Simulation summary

Formula; Symmetry; Functional; avg. distance from Ag to its 5 NNs [angstrom]; avg. distance from Au to its 5 NNs [angstrom]
AgAu3Hg4Te4I4; No. 6; DFT-PBEsol; 2.840; 2.856